Computed values

The ligand transfer F* + Zn(CH3)2 → CH3* + ZnF(CH3), which hands CH3 to a top Si atom (originally bonded to 3 O and 1 F) on amorphous SiO₂ with 4.1 F/nm² (A = 1.45 nm² per surface cell) was studied in rev-vdW-DF2//r2SCAN+rVV10 (remark: not checked against measurements; one patch of a glass that a learned potential made; the surface is metastable, as it has a lower form), where its adsorption energy before reaction (negative if bound) equals -0.30 eV, its reaction energy (from the separated reactants to the separated products) equals 0.20 eV, its reaction energy (from the separated reactants to the adsorbed products, before desorption) equals -0.14 eV and its desorption energy of the gaseous product equals 0.34 eV.
Within r2SCAN+rVV10, the reaction H(g) + F* → HF(g) (abstraction by a radical) at a surface Ge atom on F-passivated Ge(111) (lateral cell area of 1.25 nm²) (remark: not checked against measurements) is found to have an adsorption energy before reaction (negative if bound) of -0.02 eV, a reaction energy (from the separated reactants to the adsorbed products, before desorption) of -1.78 eV and a desorption energy of the gaseous product of 0.45 eV.